Calculated properties

compound, system, theory, remark, result
"SiMe4 adsorbed on Ge(100)-(2×1), with one H on each dimer atom", "undissociated, 0.78 molecules/nm²", rev-vdW-DF2//r2SCAN+rVV10, not checked against measurements, "electronic adsorption energy ΔE_ads, exothermic negative -0.27 eV"
Al/Co-terminated CoAl(110) with adsorbed cyclo-C(CH₂CH₃)CH₂CH₂CH₂CH, -, RPBE//rev-vdW-DF2, the same calculation in rev-vdW-DF2 missed its lab check, adsorbate binding energy (negative = attractive) 0.40 eV; formation energy ΔEf with respect to gaseous CH₄ and H₂ 7.20 eV
"AlEt3 adsorbed on Si(100)-(2×1), with one Cl on each dimer atom", "coverage 0.85 per nm², intact", rev-vdW-DF2//r2SCAN+rVV10, "not checked against measurements; counts from the monomer, though the vapour can be largely dimers; at best metastable, as a reacted form is lower in r2SCAN+rVV10", "electronic adsorption energy ΔE_ads, exothermic negative -0.51 eV"
EtCpH adsorbed on Si-terminated NiSi2(111), EtCpH: 1-ethylcyclopentadiene, optB88-vdW//rev-vdW-DF2, the same calculation in rev-vdW-DF2 missed its lab check, adsorbate binding energy (negative = attractive) -1.51 eV; formation energy ΔEf with respect to gaseous CH₄ and H₂ 5.57 eV
SiH₃Cl adsorbed on the clean RuAl(110) surface, "undissociated, 1.00 molecules/nm²", RPBE, "the same calculation in r2SCAN+rVV10 missed its lab check; the program warned about an electronic state; at best metastable, as a reacted form is lower in r2SCAN+rVV10", "electronic adsorption energy ΔE_ads, exothermic negative -0.02 eV"
"SiH₄(ads) on a-SiO₂, OH site density 4.1 /nm²", "undissociated, 0.69 molecules/nm²", RPA+rSE@PBEsol//r2SCAN+rVV10, "not checked against measurements; one small patch, and a learned potential made the glass; the surface is metastable, as it has a lower form", "electronic adsorption energy ΔE_ads, exothermic negative -0.31 eV"
CH₃/β-Si₃N₄(0001) adsorption system with site densities of 6.0 per nm² for NH₂ and 6.0 per nm² for NH, "undissociated, 0.67 molecules/nm²", ωB97M-V//r2SCAN+rVV10, not checked against measurements, "electronic adsorption energy ΔE_ads, exothermic negative -0.16 eV"
Cl(ads) on Mo(321) predosed with Si to 16.2 atoms per nm², slab cell with a surface area of 1.11 nm², RPBE//rev-vdW-DF2, the same calculation in rev-vdW-DF2 missed its lab check on clean surfaces; the surface itself rearranges, "adsorbate binding energy (negative = attractive) -3.18 eV; change in adsorbate binding energy from the clean surface (positive = weakened, negative = strengthened) 1.09 eV"
"HNMe2 adsorbed on fluorinated bixbyite Y2O3(111), with 3.1 bridging F per nm²", "coverage 0.52 per nm², intact", HSE06-D3//r2SCAN+rVV10, not checked against measurements, "electronic adsorption energy ΔE_ads, exothermic negative -1.35 eV"
"SiMe4 adsorbed on fluorinated monoclinic HfO2(001), with 7.6 bridging F per nm²", "coverage 0.95 per nm², intact", RPBE-D3//r2SCAN+rVV10, "not checked against measurements; one of several forms of this termination; the surface is metastable, as it has a lower form", "electronic adsorption energy ΔE_ads, exothermic negative -0.52 eV"
"NO on the unpassivated, Ti-terminated (111) surface of TiN", "undissociated, 1.08 molecules/nm²", r2SCAN+rVV10, this method missed its lab check; the slab's magnetism is unchecked; the slab's magnetism is probably much exaggerated, "electronic adsorption energy ΔE_ads, exothermic negative -5.47 eV"
SiH₃(NiPr₂) adsorption complex on clean Rh(111), "undissociated, 1.01 molecules/nm²", r2SCAN+rVV10, "this method missed its lab check; at best metastable, as a reacted form is lower in r2SCAN+rVV10", "electronic adsorption energy ΔE_ads, exothermic negative -1.05 eV"
"octafluorocyclobutane adsorbed on AlN(0001), with NH2 on three in four of the top Al atoms and NH3 on the rest", "undissociated, 1.00 molecules/nm²", RPBE-D3//r2SCAN+rVV10, not checked against measurements; the slab has an unscreened polarization field, "electronic adsorption energy ΔE_ads, exothermic negative -0.26 eV"
CH₃N(CH₃)CHO/Cu(111) adsorption system, -, RPBE//rev-vdW-DF2, the same calculation in rev-vdW-DF2 missed its lab check, "adsorbate binding energy (negative = attractive) 0.22 eV; reaction energy of formation from gaseous CH₄, NH₃, H₂O and H₂ 4.25 eV"
"InMe3 adsorbed on hydroxylated rutile SnO2(110), with 4.7 terminal OH and 4.7 bridging OH per nm²", "undissociated, 0.78 molecules/nm²", rev-vdW-DF2//r2SCAN+rVV10, "not checked against measurements; depends on the slab's thickness; at best metastable, as a reacted form is lower in r2SCAN+rVV10", "electronic adsorption energy ΔE_ads, exothermic negative -0.68 eV"
"Cu(acac)2 adsorbed on hydroxylated α-Al2O3(0001), with 15.3 bridging OH per nm²", "coverage 0.73 per nm², intact", RPBE-D3//r2SCAN+rVV10, not checked against measurements, "electronic adsorption energy ΔE_ads, exothermic negative -1.93 eV"
Ru(EtCp)(dmpd) adsorbed on Ru(0001) precovered with 10.1 H per nm², "1.59 nm² cell, dmpd: 2,4-dimethylpentadienyl", r2SCAN+rVV10//rev-vdW-DF2, the same calculation in rev-vdW-DF2 missed its lab check on clean surfaces; the search may have missed a lower arrangement of the layer, "adsorbate binding energy (negative = attractive) -1.65 eV; change in adsorbate binding energy from the clean surface (positive = weakened, negative = strengthened) 0.28 eV"
HCl adsorbed on Si-terminated CoSi2(111) precovered with 5.4 SiCl per nm², 1.12 nm² cell, RPBE//rev-vdW-DF2, the same calculation in rev-vdW-DF2 missed its lab check on clean surfaces, "adsorbate binding energy (negative = attractive) 0.11 eV; change in adsorbate binding energy from the clean surface (positive = weakened, negative = strengthened) 0.11 eV"
HBr/diamond(100)-(2×1) with one H on every dimer atom, "undissociated, 0.99 molecules/nm²", HSE06-D3//r2SCAN+rVV10, not checked against measurements, "electronic adsorption energy ΔE_ads, exothermic negative -0.19 eV"
N₂H₄ adsorbed on chlorinated rutile TiO₂(110) with 2.6 terminal and 2.6 bridging Cl per nm², "undissociated, 0.87 molecules/nm²", ωB97M-V//r2SCAN+rVV10, not checked against measurements; depends on the slab's thickness, "electronic adsorption energy ΔE_ads, exothermic negative -2.29 eV"
NiF₂ adsorbed on the (010) surface of NiSi with mixed Ni/Si termination (lattice parameters b < a < c), -, rev-vdW-DF2, "this method missed its lab check; some starts fell apart, so it may be short-lived", "adsorbate binding energy (negative = attractive) -3.29 eV; formation energy with Ni(s), HF(g) and H₂(g) as reference states -0.73 eV"
"AlMe3 adsorbed on hydroxylated wurtzite ZnO(10-10), with 3.0 terminal OH, 3.0 bridging OH and 3.0 H2O per nm²", "undissociated, 0.75 molecules/nm²", rev-vdW-DF2//r2SCAN+rVV10, "not checked against measurements; counts from the monomer, though the vapour can be largely dimers; a bond of the surface opens", "electronic adsorption energy ΔE_ads, exothermic negative -1.35 eV"
SiO adsorbed on Ru/Si-terminated CsCl-type RuSi(110), -, r2SCAN+rVV10//rev-vdW-DF2, the same calculation in rev-vdW-DF2 missed its lab check; a pose that displaces a surface atom is lower, "adsorbate binding energy (negative = attractive) -2.31 eV; ΔEf (vs. H₂O(g), SiH₄(g), H₂(g)) -0.56 eV"
trimethyl indium adsorbed on the bare (100) facet of MgO, "undissociated, 0.71 molecules/nm²", rev-vdW-DF2//r2SCAN+rVV10, not checked against measurements, "electronic adsorption energy ΔE_ads, exothermic negative -0.97 eV"